Simulation summary

A neutral Si-on-Mg antisite in Mg4SnSiO8 in F-43m (28-atom cell) was studied in r²SCAN (remark: doubtful: the moment doesn't fit the electron count, so bands are partly filled on this k-mesh), where its computed widest gap near the Fermi level equals 2.003 eV and its computed gap between filled and empty levels equals 0.000 eV.
A nanosheet of Cd₂AsBr in R3m (3 layers) was studied in PET-OMat-S+D3(BJ) (machine-learned potential), where its cleavage energy equals 0.29 J/m2.
Within LDA, MgZn₂Te₃ in P3m1 (remark: doubtful: it includes the strain energy of another functional's geometry) is found to have a formation energy of -0.51 eV/atom.
Te_Br in Ru₂PS₂Br in P2₁ (1 in 4) was studied in r²SCAN, where its substitution energy equals 0.45 eV.
Within PBEsol, Hf8Al3Ge in P422 is found to have a volume of 19.5 Å³/atom.
CoCuAl₂ (010) in Pmc2₁ (10.2 Å film) was studied in PBE, where its computed band gap equals 0.00 eV.
Within HSE03, PbSnSe₂ (11-20) in R-3m (4.3 Å film) is found to have a computed band gap of 1.66 eV.
Within r²SCAN, GaAl₃Sb₄ in Pm is found to have an elastic Debye temperature of 287.3 K.